Calculated properties

[ωB97M-V//ωB97X-D3(BJ)] reaction SiO(OH)⁺(g) → Si(OH)⁺(g) + O(g) (remark: not checked against measurements): dissociation energy at 0 K = 2.96 eV
[ωB97M-V//ωB97X-D3(BJ)] gas-phase dissociation RuCpEt⁺ → RuEt + Cp⁺ (remark: not checked against measurements; a species has a lower, rearranged form): dissociation energy at 0 K = 6.03 eV
[ωB97M-V//ωB97X-D3(BJ)] anion dissociation (CoFCl2⁻ → CoFCl + Cl⁻, gas phase) (remark: not checked against measurements): dissociation energy at 0 K = 2.66 eV
[ωB97M-V//ωB97X-D3(BJ)] gas-phase dissociation RhH(OAc)2⁺ → RhH(OAc) + OAc⁺ (rearranged) (remark: not checked against measurements): dissociation energy at 0 K = 2.75 eV
[ωB97M-V//ωB97X-D3(BJ)] gas-phase Fe–H bond cleavage in FeH⁻ yielding Fe⁻ + H (remark: not checked against measurements): dissociation energy at 0 K = 2.64 eV
[ωB97M-V//ωB97X-D3(BJ)] gas-phase dissociation SiMeF2⁻ → SiMeF + F⁻ (remark: not checked against measurements): dissociation energy at 0 K = 3.39 eV
[ωB97M-V//ωB97X-D3(BJ)] the gas-phase dissociation BiCl⁺ → Bi⁺ + Cl (remark: not checked against measurements; an atom's spin-orbit lowering may be too small): dissociation energy at 0 K = 2.17 eV
[ωB97M-V//ωB97X-D3(BJ)] gas-phase dissociation BH(NEtMe)⁻ → BH + NEtMe⁻ (remark: not checked against measurements; the ion is at best metastable): dissociation energy at 0 K = 3.94 eV
[ωB97M-V//ωB97X-D3(BJ)] reaction CHFBr2⁺(g, rearranged) → CFBr2⁺(g) + H(g) (remark: not checked against measurements): dissociation energy at 0 K = 1.74 eV
[ωB97M-V//ωB97X-D3(BJ)] gas-phase fragmentation of the HfF4(AsH3)⁻ anion to HfF4⁻ and neutral AsH3 (remark: not checked against measurements): dissociation energy at 0 K = 0.15 eV
[ωB97M-V//ωB97X-D3(BJ)] gas-phase dissociation SiH3(OPh)⁺ → SiH3⁺ + OPh (remark: not checked against measurements): dissociation energy at 0 K = 3.73 eV
[ωB97M-V//ωB97X-D3(BJ)] gas-phase dissociation Ru(CO)4(thf)⁺ → Ru(CO)3(thf) + CO⁺, thf: tetrahydrofuran (remark: not checked against measurements): dissociation energy at 0 K = 8.79 eV
[ωB97M-V//ωB97X-D3(BJ)] splitting of the free SbF⁺ molecular ion into a singly charged antimony cation and a neutral fluorine atom (remark: not checked against measurements; an atom's spin-orbit lowering may be too small): dissociation energy at 0 K = 4.18 eV
[ωB97M-V//ωB97X-D3(BJ)] the gas-phase dissociation Rh(Me-amd)(C2H4)2⁺ → Rh(C2H4)2⁺ + Me-amd, Me-amd: N,N'-dimethylacetamidinato (remark: not checked against measurements; a ground state's spin is unsure): dissociation energy at 0 K = 3.49 eV
[ωB97M-V//ωB97X-D3(BJ)] gas-phase dissociation SnH2(vinyl)⁻ → SnH(vinyl) + H⁻ (remark: not checked against measurements): dissociation energy at 0 K = 3.03 eV
[ωB97M-V//ωB97X-D3(BJ)] reaction HOCl⁺(g) → OH⁺(g) + Cl(g) (remark: not checked against measurements): dissociation energy at 0 K = 4.40 eV
[ωB97M-V//ωB97X-D3(BJ)] reaction HfOBr⁺(g) → HfBr⁺(g) + O(g) (remark: not checked against measurements; spin-contaminated): dissociation energy at 0 K = 6.72 eV
[ωB97M-V//ωB97X-D3(BJ)] reaction MgFCl⁺(g) → MgCl⁺(g) + F(g) (remark: not checked against measurements): dissociation energy at 0 K = 2.11 eV
[ωB97M-V//ωB97X-D3(BJ)] TaCl(OH)⁺ → TaCl⁺ + OH (gas phase) (remark: not checked against measurements): dissociation energy at 0 K = 5.83 eV
[ωB97M-V//ωB97X-D3(BJ)] gas-phase dissociation RuCp(CO)⁻ → Ru(CO)⁻ + Cp (remark: not checked against measurements): dissociation energy at 0 K = 3.74 eV
[ωB97M-V//ωB97X-D3(BJ)] gas-phase dissociation BMe2(NHtBu)⁺ → BMe(NHtBu)⁺ + CH3 (remark: not checked against measurements): dissociation energy at 0 K = 1.19 eV
[ωB97M-V//ωB97X-D3(BJ)] the gas-phase dissociation GaH3(SMe2)⁺ (in loosely held pieces) → GaH2(SMe2)⁺ + H (remark: not checked against measurements; DFT may falsely share the charge between the ion's pieces): dissociation energy at 0 K = 0.35 eV
[ωB97M-V//ωB97X-D3(BJ)] gas-phase fragmentation of the CuCl(CO)⁻ anion to CuCl⁻ and neutral CO (remark: not checked against measurements): dissociation energy at 0 K = 0.99 eV
[ωB97M-V//ωB97X-D3(BJ)] gas-phase dissociation GaMe2(SMe)⁻ → GaMe2⁻ + SMe (remark: not checked against measurements): dissociation energy at 0 K = 2.69 eV
[ωB97M-V//ωB97X-D3(BJ)] FeF2(CO)⁺ → F⁺ + FeF(CO) in the gas phase (remark: not checked against measurements): dissociation energy at 0 K = 12.46 eV
[ωB97M-V//ωB97X-D3(BJ)] gas-phase dissociation ZrCl3(OCH2CF3)⁺ (rearranged) → ZrCl3⁺ + OCH2CF3 (remark: not checked against measurements): dissociation energy at 0 K = 2.27 eV
[ωB97M-V//ωB97X-D3(BJ)] gas-phase dissociation AlEtCl⁺ → AlCl⁺ + C2H5 (remark: not checked against measurements): dissociation energy at 0 K = 3.65 eV
[ωB97M-V//ωB97X-D3(BJ)] MoO2Cl(NH2)⁺ → Cl⁺ + MoO2(NH2) in the gas phase (remark: not checked against measurements): dissociation energy at 0 K = 6.82 eV
[ωB97M-V//ωB97X-D3(BJ)] removal of one neutral chlorine atom from gaseous RuCl3(NH2)⁻ to leave RuCl2(NH2)⁻ (remark: not checked against measurements; a ground state's spin is unsure): dissociation energy at 0 K = 3.34 eV
[ωB97M-V//ωB97X-D3(BJ)] gas-phase dissociation Ti(SiH3)(OMe)3⁻ → Ti(SiH3)(OMe)2 + OCH3⁻ (remark: not checked against measurements): dissociation energy at 0 K = 3.74 eV
[ωB97M-V//ωB97X-D3(BJ)] Hf(NH2)4⁺ → Hf(NH2)3⁺ + NH2 (gas phase) (remark: not checked against measurements): dissociation energy at 0 K = 2.08 eV
[ωB97M-V//ωB97X-D3(BJ)] gas-phase dissociation TiF4(C2H4)⁺ (in loosely held pieces) → TiF4⁺ + C2H4 (remark: not checked against measurements): dissociation energy at 0 K = 4.48 eV